First-principles data

| compound | space group | method | remark | result |
|---|---|---|---|---|
| orthorhombic SnYGe | Cmcm | r²SCAN | metallic, and in good metals electrons carry most of the heat | K/μ 1.56; compressional wave velocity 4.49 km s⁻¹; shear wave velocity 2.64 km s⁻¹; mean acoustic wave velocity 2.93 km s⁻¹; θ_Debye 303 K; κ_L,min 0.66 W/(m·K) |
| La2Ag2Al3 | Cmcm | r²SCAN | - | V_zz at the Ag nucleus -5.11 ×10²¹ V/m²; Ag-site field-gradient asymmetry parameter 0.16 |
| monoclinic Ni2KP2 | C2/m | r²SCAN | - | 3d-projected local density of states at the Fermi level per eV per nickel atom 0.33; 3p-projected local density of states at the Fermi level per eV per phosphorus atom 0.28 |
| orthorhombic Bi3BS6 | Cmc21 | r²SCAN | - | average net Bader charge per Bi atom 1.42 e; average net Bader charge per B atom 1.58 e; average net Bader charge per S atom -0.97 e |
| tetragonal AuV2TiN | P4/mmm | r²SCAN | - | free-carrier plasma frequency 3.02 eV; rms electron group velocity at E_F 3.56 ×10⁵ m/s; product of electrical resistivity ρ and carrier mean free path λ 19.9 ×10⁻¹⁶ Ω m²; minimum plasma frequency 2.70 eV; largest principal plasma frequency 3.17 eV; resistivity–mean free path product along the best axis 18.6 ×10⁻¹⁶ Ω m² |
| rhombohedral Zn3Rh4Hf | R-3m | r²SCAN | - | unscreened Drude plasma energy 4.76 eV; minimum principal-axis bare plasma energy ħω_p,min 4.30 eV; first (lowest) plasmon energy 14.27 eV; solar-weighted absorptance of an optically thick sample 45 %; luminous transmittance of a 10 nm thick film 26 %; hyperbolic bandwidth 0.00 eV |
| TlFeOsO6 | P312 | r²SCAN+U | - | reflectance at a wavelength of 450 nm 28 %; reflectance at a wavelength of 550 nm 30 %; reflectance at a wavelength of 633 nm 28 %; reflectance at a wavelength of 650 nm 29 % |
| monoclinic Pd4NbMg | C2/m | r²SCAN | - | CIE 1976 lightness 80; a* 1; b* value -2; metric chroma C*_ab 3 |
| orthorhombic ordered LaGe1.5Si0.5 | Imm2 | r²SCAN | - | unscreened Drude plasma energy 4.49 eV; minimum principal-axis bare plasma energy ħω_p,min 4.13 eV; first (lowest) plasmon energy 13.93 eV; localised surface plasmon Q factor (−ε_1/ε_2) for 633 nm light 0.37; solar-weighted absorptance of an optically thick sample 38 %; luminous transmittance of a 10 nm thick film 29 % |
| LaRh2Al5 | Immm | r²SCAN | - | real part ε_1 of the complex permittivity for 633 nm light -3.6; ε_2 at 633 nm 15 |
| Zr2IrSi2 | C2/m | r²SCAN | - | reflectance at a wavelength of 450 nm 48 %; reflectance at a wavelength of 550 nm 48 %; reflectance at a wavelength of 633 nm 51 %; reflectance at a wavelength of 650 nm 50 % |
| LiMoBr6 | C2/m | r²SCAN+U+rVV10 | - | m(Mo) 1.14 μB |
| Pd2PtBi | P4/mmm | r²SCAN | - | nearest-neighbour bond length d(Pd–Bi) 2.91 angstrom; nearest-neighbour bond length d(Pd–Pt) 2.91 angstrom |
| Ru4PdGa5 | P4/mmm | r²SCAN | - | 4d-projected local density of states at the Fermi level per eV per ruthenium atom 1.23; 4d-projected local density of states at the Fermi level per eV per palladium atom 0.16; 4s-projected local density of states at the Fermi level per eV per gallium atom 0.027; 4p-projected local density of states at the Fermi level per eV per gallium atom 0.13 |
| NbCrRu | Amm2 | r²SCAN | - | heat of formation -0.04 eV per atom |
| monoclinic Zr6ZnN3 | P21/m | r²SCAN | - | shear modulus of elasticity 83.2 GPa; elastic modulus 210 GPa; Poisson coefficient 0.26; density 6.80 g/cm^3; bulk modulus 148 GPa; A_U 0.17 |